DFT results

LaCl3(10-10) facet, reaction La(PMe3)2* + 3 Cl* → La vacancy + LaCl3(PMe3)2(g) at a top La atom (originally bonded to 8 Cl), periodic surface cell, 1.96 nm² in area / rev-vdW-DF2//r2SCAN+rVV10 (remark: not checked against measurements; a state may be metastable) / E_des of the etch product 3.44 eV